We ran HSE06 on Al on Hf's site next to La on Hf's site in HfO2 (Pca21) (remark: the host may rearrange around Al_Hf–La_Hf(0)) and found that its net spin moment (charge 0) is 0 μB.
We ran HSE06 on the O–C complex (O(i)–C(Si)) in α-quartz silicon dioxide (P3221) and found that its net spin moment (charge +1) is 1 μB and its net spin moment (charge 0) is 0 μB.